First-principles data

Q: What does r2SCAN meta-GGA give for a Ga atom (bonded to 4 O; 3.42 Å from the defect) at interstitial H (charge -1; as a hydroxyl; nearest metals Ga at 2.5 Å, Ga at 2.7 Å, In at 2.7 Å, Ga at 3.3 Å and Zn at 3.3 Å) in amorphous InGaZnO4 of low density (5.24 g/cm³) (remark: such values missed their lab check; a learned potential made the glass; metals trap two of the electrons, and in HSE06 such forms are almost never as stable as charge +1; includes a lasting rearrangement of the glass)?
A: The quadrupole coupling C_Q of ⁷¹Ga is 14.9 MHz and the field-gradient asymmetry η is 0.37.

Q: What does r2SCAN meta-GGA give for a Ga atom (with a share of the trapped electrons; neighbours O at 1.90, 1.93, 2.05 and 2.19 Å; nearest metal Ga at 2.36 Å; 1.92 Å from the defect) at an O vacancy holding one H (charge -1; as H on metal; the missing O was bonded to 3 Ga; nearest metals Ga at 1.7 Å, Ga at 1.9 Å, Ga at 2.2 Å, Ga at 2.7 Å and Ga at 3.2 Å) in amorphous Ga₂O₃ (remark: such values missed their lab check; a learned potential made the glass; metals trap two of the electrons, and in HSE06 such forms are almost never as stable as charge +1)?
A: The quadrupole coupling C_Q of ⁷¹Ga is -29.4 MHz and the field-gradient asymmetry η is 0.63.